First-principles data

(001)-oriented MoOs8Re surface (Amm2, #38) | r2SCAN meta-GGA | specific surface energy: 3.4 J/m^2
(150)-oriented FeLuSi2 surface (Cmcm, #63) | r2SCAN meta-GGA | specific surface energy: 1.3 J/m^2